4H-SiC in P63mc, F on C's site next to Si on C's site, 4H polytype, charge 0, spin 1/2, on the quasi-cubic site of C and the quasi-cubic site of C, about C1 symmetry, nucleus: Si with 4 C at 1.85 to 1.90 Å, 2.97 Å from the atom with the most spin
functional: DD-PBE0 on HSE06 geometries
remark: the isotropic part lacks core polarization
²⁹Si isotropic hyperfine coupling constant: -24.5 MHz
²⁹Si dipolar hyperfine coupling T (A∥ = a_iso + 2T): -1.01 MHz